Simulation summary

amorphous Si₃N₄ with areal densities of 4.3 × 10¹⁴ NH₂/cm² and 4.3 × 10¹⁴ NH/cm², N atom (bonded to 2 C and Zr, and to Si of the surface) of intact adsorbed ZrCp(NMe2)3, surface coverage 0.86 nm⁻² by PBEsol ΔSCF on r2SCAN+rVV10 geometries (remark: its lab check passed, but had no case like this; one small patch, and a learned potential made the glass; the surface is metastable, as it has a lower form; partly dissociated, with a bond stretched by over 18%; a bond of the surface opens) → BE(N 1s) relative to E_vac of the surface prior to adsorption (single-line experimental calibration) 403.53 eV, N 1s core-level shift with respect to the substrate line 2.37 eV